isolated Y atom on free-standing monolayer 1H-MoS$_2$ containing a tilt grain boundary of misorientation angle 21.8° made of 5- and 7-membered rings with Mo-Mo homoelemental bonds was studied in HSE06+rVV10 on r²SCAN+rVV10 geometries (remark: not checked against measurements), where its through-sheet diffusion barrier from where the atom lands equals 3.97 eV. one Cr atom on free-standing monolayer 1H-WS2 with O in place of one S of the upper face was studied in r²SCAN+rVV10 (remark: not checked against measurements; the path crosses beside the opening; assumes that the spin changes freely), where its E$_a$ for penetration of the sheet from above, from the landing site equals 3.60 eV and its energy barrier for penetration through the sheet from below, measured from the landing site equals 3.52 eV. one Ga atom on free-standing graphene with a four-atom vacancy (one C plus its three nearest neighbours removed) whose 6 rim atoms each carry one H was studied in rev-vdW-DF2 on r²SCAN+rVV10 geometries (remark: not checked against measurements), where its through-sheet diffusion barrier from where the atom lands equals 1.58 eV. Within HSE06+rVV10 on r²SCAN+rVV10 geometries, individual Mo atom on a free-standing 1H-WSe$_2$ membrane with a hole of one W atom and the six Se atoms bonded to it (remark: not checked against measurements; the empty opening is metastable; leaving the opening costs more) is found to have a through-sheet diffusion barrier from where the atom lands of 0.13 eV. Within RPBE on r²SCAN+rVV10 geometries, lone copper atom on a free-standing one-layer 1T-HfSe$_2$ membrane with two Se vacancies, one in each face and as near each other as possible (remark: not checked against measurements; the empty opening is metastable; leaving the opening costs more) is found to have a through-sheet diffusion barrier from where the atom lands of 0.66 eV. Within HSE06+rVV10 on r²SCAN+rVV10 geometries, one Rh atom on free-standing graphene with a divacancy whose 4 rim atoms are replaced by N and O in turn (remark: not checked against measurements; a trap on the path costs more to leave; leaving the opening costs more) is found to have a through-sheet diffusion barrier from where the atom lands of 0.07 eV. Within RPBE on r²SCAN+rVV10 geometries, one Mo atom on suspended single-layer 1H-MoSe$_2$ with two vertically aligned Se vacancies, one per face (remark: not checked against measurements; leaving the opening costs more) is found to have a through-sheet diffusion barrier from where the atom lands of 1.78 eV. one Pb atom on suspended single-layer 1H-MoS$_2$ with two vertically aligned S vacancies, one per face was studied in rev-vdW-DF2 on r²SCAN+rVV10 geometries (remark: not checked against measurements), where its through-sheet diffusion barrier from where the atom lands equals 4.58 eV. one In atom on a freestanding ML h-BN membrane with a double-vacancy (DV) defect was studied in r²SCAN+rVV10 (remark: not checked against measurements; leaving the opening costs more), where its through-sheet diffusion barrier from where the atom lands equals 0.43 eV. Within r²SCAN+rVV10 on rev-vdW-DF2 geometries, one K atom on substrate-free monolayer 1H-TaS$_2$ with one vacant Ta site (remark: not checked against measurements; noisy, as this method makes the sheet falsely magnetic) is found to have a through-sheet diffusion barrier from where the atom lands of 2.11 eV and a barrier to cross the sheet from its most stable binding site of 2.37 eV. one Ir atom on free-standing pristine monolayer 1H-WSe2, at 6% biaxial tension was studied in HSE06+rVV10 on r²SCAN+rVV10 geometries (remark: not checked against measurements; a trap on the path costs more to leave), where its through-sheet diffusion barrier from where the atom lands equals 0.52 eV. Ir adatom on a free-standing 1H-WS$_2$ monolayer containing a single top-layer S vacancy was studied in RPBE on r²SCAN+rVV10 geometries (remark: not checked against measurements; from below, a trap on the path costs more to leave), where its E$_a$ for penetration of the sheet from above, from the landing site equals 4.99 eV and its energy barrier for penetration through the sheet from below, measured from the landing site equals 2.69 eV. single Re atom on freestanding graphene with a V3 defect was studied in rev-vdW-DF2 on r²SCAN+rVV10 geometries (remark: not checked against measurements; leaving the opening costs more), where its through-sheet diffusion barrier from where the atom lands equals 0.36 eV. Within r²SCAN+rVV10, Nb adatom on a free-standing 1T-PtS$_2$ monolayer containing a single top-layer S vacancy (remark: not checked against measurements; a trap on the path costs more to leave; from below, a trap on the path costs more to leave; assumes that the spin changes freely) is found to have an E$_a$ for penetration of the sheet from above, from the landing site of 1.15 eV and an energy barrier for penetration through the sheet from below, measured from the landing site of 0.13 eV. Within r²SCAN+rVV10, one Y atom on a freestanding ML h-BN membrane with a double-vacancy (DV) defect (remark: not checked against measurements; leaving the opening costs more) is found to have a through-sheet diffusion barrier from where the atom lands of 2.09 eV. single Mn atom on freestanding 1H-phase WS$_2$ monolayer with both S atoms removed from each of two neighbouring columns was studied in RPBE on r²SCAN+rVV10 geometries (remark: not checked against measurements; assumes that the spin changes freely), where its through-sheet diffusion barrier from where the atom lands equals 2.57 eV. one W atom on free-standing monolayer 1H-MoTe2 with O in place of one Te of the upper face was studied in r²SCAN+rVV10 (remark: not checked against measurements; the top is a crossing of two electronic states; assumes that the spin changes freely), where its E$_a$ for penetration of the sheet from above, from the landing site equals 4.91 eV and its energy barrier for penetration through the sheet from below, measured from the landing site equals 0.87 eV. single K atom on free-standing monolayer 1H-WS$_2$ with a V_WS3 vacancy complex (one W and three neighbouring S, cut from the upper face) was studied in RPBE on r²SCAN+rVV10 geometries (remark: not checked against measurements), where its E$_a$ for penetration of the sheet from above, from the landing site equals 3.48 eV and its energy barrier for penetration through the sheet from below, measured from the landing site equals 3.49 eV. one Al atom on free-standing pristine monolayer 1H-MoS$_2$, at 6% biaxial tension was studied in RPBE on r²SCAN+rVV10 geometries (remark: not checked against measurements), where its through-sheet diffusion barrier from where the atom lands equals 1.74 eV. Ni adatom on a free-standing 1H-NbS$_2$ monolayer containing a single top-layer S vacancy was studied in RPBE on rev-vdW-DF2 geometries (remark: not checked against measurements; a trap on the path costs more to leave), where its E$_a$ for penetration of the sheet from above, from the landing site equals 1.36 eV and its energy barrier for penetration through the sheet from below, measured from the landing site equals 1.93 eV. one Fe atom on freestanding single-layer h-BN with an isolated B monovacancy was studied in r²SCAN+rVV10 (remark: not checked against measurements; leaving the opening costs more), where its through-sheet diffusion barrier from where the atom lands equals 1.01 eV. Within HSE06+rVV10 on r²SCAN+rVV10 geometries, Cr adatom on a free-standing 1H-MoTe$_2$ monolayer containing a single top-layer Te vacancy (remark: not checked against measurements; from below, a trap on the path costs more to leave) is found to have an E$_a$ for penetration of the sheet from above, from the landing site of 3.06 eV and an energy barrier for penetration through the sheet from below, measured from the landing site of 1.53 eV. Within r²SCAN+rVV10, lone zirconium atom on a free-standing one-layer 1T-HfS$_2$ membrane with two S vacancies, one in each face and as near each other as possible (remark: not checked against measurements; a trap on the path costs more to leave) is found to have a through-sheet diffusion barrier from where the atom lands of 2.02 eV. Cr single atom on a free-standing 1H-MoS$_2$ monolayer with a single O-for-S substitution in the top S layer was studied in HSE06+rVV10 on r²SCAN+rVV10 geometries (remark: not checked against measurements; the path crosses beside the opening; assumes that the spin changes freely), where its E$_a$ for penetration of the sheet from above, from the landing site equals 3.61 eV, its energy barrier for penetration through the sheet from below, measured from the landing site equals 3.53 eV and its barrier to cross the sheet from its most stable binding site equals 3.77 eV.